Calculated properties

Formula, Symmetry, System, Functional, Remark, Magnetic moment per atom [μ_B/atom]
ZnCoTe₂, "Pmmm, orthorhombic", lattice fixed to that of ZnMnTe₂, DFT (PBEsol), -, 0.00
Li₇Mn₄IrO₁₂, "C2, monoclinic", -, DFT (PBEsol), -, 0.58
MnZn₄, "Im3̄m, cubic", -, r2SCAN meta-GGA, not the ground state, 0.00
ZnMn2Se4, Fd-3m, +0.5% uniaxial strain along [001], DFT (PBEsol), -, 1.08
Ni₃Fe₃Sn₂, "P6̄m2, hexagonal", -, DFT (PBE), -, 0.91
CuMnO2, P-1, "+2.4% biaxial strain in the (100) plane, other dimensions held", DFT (PBEsol), -, 0.00
Cu2CoF6, P-3m1, -, r2SCAN meta-GGA, -, 0.56
Ni₂GeO₄F₂, "Pnma, orthorhombic", -, HSEsol, -, 0.22